First-principles data

| Formula | Symmetry | System | Functional | Lattice constant a [Å] | Lattice constant c [Å] | Mean distance from the doped site to its 3 nearest neighbours [Å] | Change in volume per atom [%] |
|---|---|---|---|---|---|---|---|
| Sc2PBi | R-3m | Zr_Sc center, 1 in every 14 substituted | DFT (r2SCAN) | 3.927 | 20.23 | 2.659 | -0.225 |